{"compound": "a rearranged form of fluorinated hexagonal La2O3(0001), with F, after replacing 1.7 O per nm² by 2 F each", "system": "1.20 nm² cell", "method": "r²SCAN+rVV10", "remark": "from a provisional projection", "mean ICOHP per F–La bond for added F coordinated to 4 La and lying more than 0.6 Å below at least one of them [eV]": -2.20, "average ICOBI(F–La) (added F bound to 4 La, one or more of which sit over 0.6 Å above it)": 0.23}